Simulation summary

With r2SCAN, we obtain for a (100) slab of Ni5Ta (space group Cmmm) (7.2-Å-thick slab) a γ_surf of 2.69 J/m2. Calculations on AuTa2 (space group P4/nmm) with r2SCAN yield a V/N of 17.7 Å³/atom. With r2SCAN, we obtain for the Va_As[0] defect (next to 2 Cd and 2 Zn) in Zn3CdCsAs3 (space group Pmm2) (supercell of 32 atoms) (remark: doubtful: the moment doesn't fit the electron count, so bands are partly filled on this k-mesh) a calculated max. energy gap near EF of 0.381 eV and a calculated gap between the highest occupied and lowest unoccupied levels of 0.000 eV. With PBEsol, we obtain for the O_i[0] defect in TaLaBa2O6 (space group R-3) (vs. pure elements, 30 atoms/cell) a formation energy E_f of 0.52 eV. With PBEsol, we obtain for the O_S defect (next to 1 Nb and 2 Ta) in WNb2TaS8 (space group Pmm2) (1 in every 16 substituted) (remark: doubtful: it includes the strain energy of another functional's geometry) an energy of substitution of -1.83 eV. Calculations on a (001)-oriented slab of MnSi2 (manganese disilicide) (t ≈ 15 Å, outermost Si atoms replaced with Ge) with HSE06 yield a DOS near EF (about ±0.2 eV) of 0.328 states/eV per atom, a degree of spin polarisation around EF of -70.52 % and a maximum local spin moment of 2.824 Bohr magnetons. Calculations on As substituting for Ge in VWGeSi3 (space group P4mm) (1 in 4) with PBEsol yield a DOS near EF (about ±0.4 eV) of 0.305 states/eV per atom. With AM05, we obtain for the Va_S[0] defect (6-fold site) in YLa6S8 (space group I4/mmm) (supercell of 30 atoms) a DOS near EF (about ±0.4 eV) of 0.457 states/eV per atom.